Calculated properties

α-In₂Se₃-type monolayer AlGaTe₃ (Te-Al-Te-Ga-Te, bottom to top) (the polar form is the one with its fourfold metal below, lowest form kept from a search in a 2×2 cell, on the polar form's lattice, space group P3m1) was studied in r2SCAN+rVV10 (remark: not checked against measurements; the polar form is unstable; only roughly relaxed, and may have returned to the polar or another known form), where its magnitude of the electrostatic potential step across it equals 1.26 V and its thickness between its outer atomic planes equals 6.82 Å.